DFT results

Compound; Space group; Case; Theory; Remark; Result
PbSnTe2; #166; (11-20) face, 4.5 Å film; DFT-HSE06; -; electron affinity χ 3.48 eV
GeSnC2; #160; (11-20) face, 3.4 Å film; WC; doubtful: it includes the strain energy of another functional's geometry; surface energy per unit area 1.01 J m-2
InGaNSb; #156; -; PET-OMat-S (machine-learned potential); -; incompressibility 63 GPa
NaFeAs; #129; -; SCAN; -; DOS within ~0.4 eV of EF 0.531 states/eV per atom
LiCu; P4/mmm; -; DFT-r2SCAN; -; "DOS within ~0.4 eV of EF 0.305 states/eV per atom; ħω_p (directional average) 7.907 eV; ωp (basal plane) 8.193 eV; free-carrier plasma energy in the c direction 7.302 eV; ρ0λ averaged over transport directions 8.292 10⁻¹⁶ Ω m²; (ρλ)_ab 8.018 10⁻¹⁶ Ω m²"
Ag3Cd; #58; -; DFT-PBEsol; -; cell volume per atom 17.3 Å^3/atom
Ni2InSb; #31; -; DFT-PBEsol; -; formation energy -0.20 eV per atom
N-melilite (Y2Si3N4O3); -; -; PBE0@PBE; -; computed minimum direct energy gap 5.630 eV
InAlSb2; #160; Si-on-Al substitution, 14.3% Si; DFT-PBEsol; -; computed HOMO-LUMO energy gap ΔEHL 0.000 eV
Na2PdC2; #164; neutral Pd-on-Na antisite defect, under -2% of biaxial strain in the (0001) plane (on the ordered crystal's own axes), 30-atom cell, from the pure elements; MACE-MPA-0 (machine-learned potential); -; defect formation enthalpy ΔHf 1.60 eV
Ga2AlAsSb2; #44; (0 1 0) face, 8.5 Å film; revPBE; -; surface energy per unit area 0.44 J m-2
Pb2CuTeO6; #87; P-on-O substitution (1-fold site), 1 in 30; SevenNet-l3i5 (machine-learned potential); -; substitution energy 2.69 eV
In5GaP6; #157; (10-10) face, 18.7 Å film; HSE06@PBE; -; electron affinity χ 3.91 eV
TiSe; #62; -; DFT-PBE; -; DOS within ~0.4 eV of EF 0.615 states/eV per atom
Cd3SSe2; #8; neutral Cd vacancy defect (site 4 of 6), 36-atom cell, from the pure elements; DFT-PBEsol; doubtful; defect formation enthalpy ΔHf 3.39 eV
In2Ga2SSe3; #160; neutral Ga vacancy defect (next to 1 In and 3 S), 32-atom cell; PBE+D3(BJ); doubtful; "total magnetization of the cell 0.309 μB; maximum atom-resolved spin moment 0.030 μB"
Ta2WSi6; #21; (0 0 1) face, 6.5 Å film; DFT-r2SCAN; -; DOS within ~0.2 eV of EF 0.725 states/eV per atom
Pb2TeS; #123; (1 1 0) face, 6.3 Å film; DFT-r2SCAN; doubtful: it includes the strain energy of another functional's geometry; surface energy per unit area 0.10 J m-2
HfZrNbN3; #44; (0 1 0) face, 9.0 Å film; DFT (LDA); -; E_vac − EF 2.89 eV
B20 PtAl; P213; neutral Pt vacancy, 32-atom cell; DFT-PBEsol; doubtful; DOS within ~0.4 eV of EF 0.199 states/eV per atom
GeSi3; #160; neutral Si vacancy defect (next to 3 Ge and 1 Si), 28-atom cell; DFT-PBE; -; "average outward relaxation of the first-neighbor shell around the defect -0.244 Å; maximum atomic displacement in the host lattice 0.320 Å"
Ru; -; (10-10) film, about 9 Å thick; DFT-PBE; -; E_vac − EF 4.75 eV
KNiS2; #15; (0 0 1) face, 10.2 Å film; DFT-r2SCAN; -; DOS within ~0.2 eV of EF 0.734 states/eV per atom
Pb6TeSe2S3; #12; -; PET-OMAD-S (machine-learned potential); -; "transverse elastic wave velocity in the polycrystal 1.608 km/s; Debye temperature derived from elastic moduli 176.7 K"